When RbLaHf2O6 (space group Amm2) is calculated with PBEsol, the hole effective mass (harmonic mean over directions) is 1.341 mₑ.
When CdSSeZn (space group P-4m2, tetragonal) (SL with (m, n) = (4, 4)) is calculated with PBEsol, the hole effective mass (harmonic mean over directions) is 0.295 mₑ.